Ga₂Sc₂Y₂O (I4/mmm) by r2SCAN -> free path beyond which half of the heat is carried at 300 K by the Boltzmann equation in r2SCAN 41.4 nm, share of the heat-carrying phonons' scattering that is by four-phonon collisions at 300 K by the Boltzmann equation in r2SCAN 9.0 %
Tb2C2Te (C2/c) by r2SCAN -> free path beyond which half of the heat is carried at 300 K by the Boltzmann equation in r2SCAN 11.3 nm, share of the heat-carrying phonons' scattering that is by four-phonon collisions at 300 K by the Boltzmann equation in r2SCAN 12.1 %
BaTe₄O₉ (C2/c) by r2SCAN -> free path beyond which half of the heat is carried at 300 K by the Boltzmann equation in r2SCAN 9.7 nm, share of the heat-carrying phonons' scattering that is by four-phonon collisions at 300 K by the Boltzmann equation in r2SCAN 12.6 %
SnZnCuAgTe₄ (I-4) by r2SCAN+rVV10 -> free path beyond which half of the heat is carried at 300 K by the Boltzmann equation in r2SCAN 99.5 nm, share of the heat-carrying phonons' scattering that is by four-phonon collisions at 300 K by the Boltzmann equation in r2SCAN 22.9 %